Calculated properties

r2SCAN with HSE06 band edges run on Ti2RhIrAs2 (Pm), vacancy on the Rh sublattice (VRh), Wyckoff position 1a at (0.19, 0, 0.56), chemical potentials most favourable to the defect finished: defect formation energy at the valence band maximum (q = +1) = 0.72 eV
DFT (r2SCAN) run on Zn3Mo2O9 (P21/m), (100) surface, outermost layer 2 O, subsurface O, Zn and Mo, from the bulk band edges finished: ionization potential = 7.2 eV
hybrid DFT (HSE06) run on SiAsSe3 (R-3), (01-18) surface, outermost layer Se, subsurface Se, As (out of SiAs), Si (out of SiAs), Se, Se and Se, from the bulk band edges finished: CBM depth below vacuum = 3.8 eV
DFT (r2SCAN) run on cubic perovskite SrCoO3 (Pm-3m), (210) surface, ending in O (out of SrO) over CoO (out of CoO2) and SrO finished: work function φ = 6.0 eV
r2SCAN+rVV10 run on In4SbAs3 (P-43m), isolated Al solute atom (remark: it replaces In; with a chemical potential of -0.4 eV for the replaced atom) finished: ΔH_sol (elemental solute reference) = -0.70 eV
hybrid DFT (HSE06) run on WO3 (P-421m), Ni dopant on a W site (NiW) (remark: The perfect crystal gains by a distortion that a defect or a carrier set off in another calculation, so it is probably unstable at 0 K, and these numbers are for the undistorted form) finished: (2-/4-) transition level above the valence band = 1.27 eV, (2-/4-) transition level below the conduction band = 1.21 eV
DFT (r2SCAN) run on CeSn3 (Pm-3m) finished: nearest-neighbour bond length d(Ce–Sn) = 3.35 Å
r2SCAN+rVV10 with HSE06 band edges run on InGa3As4 (P-43m), V on Ga's site, in the growth that favours it most finished: defect formation energy at mid-gap = 1.32 eV